Li₂ZnF₄ [No. 12] / HSE / theoretical lowest direct bandgap 7.57 eV
BaSe [No. 63] / HSE / theoretical lowest direct bandgap 2.57 eV [experiment: BaSe (NaCl structure, Fm-3m): smallest direct gap 3.66 eV (2 K, at X)]
Sr2SmTaO6 [P21/c] / HSE (remark: 4f levels left out) / theoretical lowest direct bandgap 5.48 eV
CdAuSeCl [C2/m] / HSE / theoretical lowest direct bandgap 1.75 eV
NaBi3S2 [P-3m1] / r²SCAN / theoretical lowest direct bandgap 0.75 eV
GeOSe [No. 36] / HSE / theoretical lowest direct bandgap 3.22 eV
C₅H₄ [No. 12] / HSE / theoretical lowest direct bandgap 4.26 eV
CuBO₂ delafossite / HSE / theoretical lowest direct bandgap 3.30 eV
NaLi2Cu3Te3 [Imm2] / HSE / theoretical lowest direct bandgap 1.82 eV / crystallographic density D_x 5.58 g/cm³ / E_compound − E_competing phases 37 meV atom⁻¹
K2AuNbO4 [Amm2] / HSE / theoretical lowest direct bandgap 3.35 eV / theoretical band gap including spin-orbit coupling 2.91 eV
SrCdAsH [No. 156] / HSE / theoretical lowest direct bandgap 1.89 eV / crystallographic density D_x 5.31 g/cm³ / E_compound − E_competing phases 37 meV atom⁻¹
NaVMoO₆ [No. 8] / r²SCAN / theoretical lowest direct bandgap 3.15 eV